Within PBEsol, Pd2CaSi2 in I4/mmm, #139 (r2SCAN-relaxed structure) is found to have a ρ₀λ product along a (constant mean free path approximation) of 10.8 ×10⁻¹⁶ Ω m², a ρ₀λ product along c (constant mean free path approximation) of 11.8 ×10⁻¹⁶ Ω m² and a resistivity scaling figure of merit ρλ (constant-λ approximation, from orientation-averaged σ) of 11.1 ×10⁻¹⁶ Ω m².

Within HSE06 on r2SCAN geometries, the coherent twin interface on the (111) plane in ZnS in F-43m, #216 (periodic rotation twins 36 Å apart, stretched 3% perpendicular to the twin plane, work against the corresponding constant stress counted) (remark: not checked against measurements) is found to have a calculated band gap of the perfect crystal of 3.163 eV.